- TaTiSb (I4/mmm), sheared by +1.8% between the [001] and [110] axes: HSE03 calculated electronic band gap 0.00 eV
- MoTiSSe<sub>3</sub> (P3m1): DFT-LDA formation energy -0.95 eV atom⁻¹
- AlGaB<sub>2</sub>As<sub>4</sub> (Cm): r2SCAN meta-GGA formation energy -0.17 eV atom⁻¹
- Ag<sub>2</sub>BaSe<sub>2</sub> (P-3m1): PET-OMAD-S (machine-learned potential) lowest zone-center optical phonon frequency (negative if imaginary) 42.05 cm-1
- C40 vanadium disilicide (P6<sub>2</sub>22): DFT-LDA near-Fermi-level density of states (DOS, window half-width ≈ 0.4 eV) 0.471 states/eV per atom
- BaNa<sub>2</sub>O<sub>2</sub> (P-3m1): MACE-MPA-0 (machine-learned potential) V/N 17.4 Å3/atom
- ordered WGe<sub>0.25</sub>Si<sub>1.75</sub> (Pmm2): SevenNet-l3i5 (machine-learned potential) lowest zone-center optical phonon frequency (negative if imaginary) 102.8 cm-1
- Cu<sub>2</sub>RuV (P4/mmm): PBEsol+DMFT long-time d-shell moment in the paramagnet (maximum over sites) 0.457 μB, max. instantaneous d moment 1.918 μB, QP mass enhancement 1.356
- Ge<sub>4</sub>S<sub>7</sub>O (Cm): HSE06 hybrid DFT hole effective mass (harmonic mean over directions) 0.493 m_0
- EuCsS<sub>2</sub> (P6<sub>3</sub>/mmc): HISS V/N 29.9 Å3/atom
- Sc<sub>2</sub>SbSe (R3m), same cell size and shape as Sc<sub>2</sub>SbTe: r2SCAN meta-GGA in-plane ρλ product 16.20 10⁻¹⁶ Ω m², ρλ product along [001] 40.12 10⁻¹⁶ Ω m²
- Hg<sub>2</sub>I<sub>4</sub>BrCl (P1): r2SCAN meta-GGA electron effective mass 0.79 m_0